Calculated properties

At the rev-vdW-DF2 level, N2/TiN(100) with mixed N/Ti termination shows a minimum adsorbate–surface N–Ti distance of 2.17 angstrom and a d(N–N) in the adsorbate of 1.11 angstrom.